Simulation summary

the reaction HCOOH* → COOH* + H* on Ru(0001) precovered with 3.1 Me-amd per nm², 1.59 nm² cell, Me-amd: N,N'-dimethylacetamidinate / r²SCAN+rVV10//rev-vdW-DF2 (remark: the same calculation in rev-vdW-DF2 missed its lab check on clean surfaces' barriers; any barrier to entering the layer is left out) / transition-state level on the energy profile, with the gas-phase reactant as zero: -0.44 eV
elementary step CH3OH* → CH2OH* + H* on EtCp-covered Ir(111) (1.9 EtCp nm⁻²), 1.61 nm² cell / optB88-vdW//rev-vdW-DF2 (remark: the same calculation in rev-vdW-DF2 missed its lab check on clean surfaces' barriers; any barrier to entering the layer is left out) / transition-state level on the energy profile, with the gas-phase reactant as zero: 0.15 eV
the reaction Mo(CH2CHCH2)Cp(CO)2* → Mo(CH2CHCH2)(CO)2* + (Cp)* on Mo(321) precovered with 10.8 H per nm², 1.67 nm² cell / optB88-vdW//rev-vdW-DF2 (remark: the same calculation in rev-vdW-DF2 missed its lab check on clean surfaces' barriers; the barrier may be too high, as the path starts above the reactants' lowest state) / transition-state level on the energy profile, with the gas-phase reactant as zero: -2.04 eV
reaction Rh(EtCp)(cod)* → Rh(cyclo[CH2CH2CHCHCH2CHCHCH])(EtCp)* + H* on Rh(211) precovered with 7.9 NH per nm², 1.78 nm² cell, cod: 1,5-cyclooctadiene / rev-vdW-DF2 (remark: this method missed its lab check on clean surfaces' barriers; any barrier to entering the layer is left out) / transition-state level on the energy profile, with the gas-phase reactant as zero: 0.06 eV